Calculated properties

rSCAN predicts that RuRhAl<sub>2</sub> (space group P4/mmm) has a density of states within about 0.2 eV of the Fermi level of 0.356 states/eV per atom and a mean Fermi velocity of 6.501 10⁵ m/s.
HSE06 gives V<sub>2</sub>MoRh (space group Fm-3m) a lowest optical phonon at the zone centre (negative if imaginary) of 128.3 cm⁻¹.
MACE-MPA-0 (machine-learned potential) predicts that Zr3Mn3Co3Si2Ge (space group Imm2) has a volume of 13.8 Å³ per atom.
r2SCAN gives LuWO4 (space group P2/c) (+1.6% biaxial strain in the (010) plane) a lowest optical phonon at the zone centre (negative if imaginary) of 83.80 cm⁻¹.